DFT (PBEsol) gives the (100) surface of AgZn2AlSe4 [I-42m] (5.8 Å film) a VBM depth below vacuum of 5.6 eV.

DFT (LDA) gives a sheet of Ga2TeS a VBM depth below vacuum of 5.7 eV.

DFT (PBEsol) gives the (101) surface plane of ordered In₀.₅Ga₀.₅Te [#140] (film thickness 7.8 Å) a VBM depth below vacuum of 4.3 eV.

DFT (r2SCAN) gives the (112̄0) surface plane of GaAl₃N₂P₂ [#156] (film thickness 3.5 Å) a VBM depth below vacuum of 6.0 eV.

vdW-DF-cx predicts that the (100) surface plane of KPbF₂Br [#63] (film thickness 8.9 Å) has a VBM depth below vacuum of 6.0 eV.

DFT (r2SCAN) predicts that the (010) surface plane of ordered In₀.₅Al₀.₅Se [#2] (film thickness 20.2 Å) has a VBM depth below vacuum of 5.2 eV.

TASK gives the point defect Sb(Te)⁰ (3-fold site) in a sheet of Bi₂Sb₂Se₃Te₃ (simulation box of 20 atoms) (remark: doubtful) a VBM depth below vacuum of 5.2 eV.

PBEsol+D3(BJ) predicts that the (110) surface of BeHgS2 [I-42d] (3.8 Å film) has a VBM depth below vacuum of 6.4 eV.

DFT (PBEsol) gives the (112̄0) surface plane of RbAmO₂F₂ [#166] (film thickness 4.2 Å) a VBM depth below vacuum of 3.6 eV.

HISS gives the point defect V(Te)⁰ (site 3 of 4) in a sheet of ReTe₂ (simulation box of 36 atoms) (remark: doubtful) a VBM depth below vacuum of 4.9 eV.

DFT (r2SCAN) predicts that the (010) surface plane of Pb₃CdSeTe₃ [#38] (film thickness 17.6 Å) has a VBM depth below vacuum of 4.7 eV.

DFT (r2SCAN) gives the (100) surface plane of Rb₃AuSn₄ [#59] (film thickness 10.6 Å) a VBM depth below vacuum of 3.0 eV.

HSE06+D3 gives a sheet of TiSn₄Se₁₀ [#12] (layer number N = 1) a VBM depth below vacuum of 6.3 eV.

BEEF-vdW gives the (112̄0) surface plane of Mg₃N₂ [#167] (film thickness 8.1 Å) a VBM depth below vacuum of 3.2 eV.

optB88-vdW gives a sheet of HfPt₄S₄Se₆ [#12] (layer number N = 1) a VBM depth below vacuum of 5.8 eV.

MS1 gives the (001) surface plane of low-temperature orthorhombic NaCN [#59] (film thickness 14.6 Å) a VBM depth below vacuum of 7.5 eV.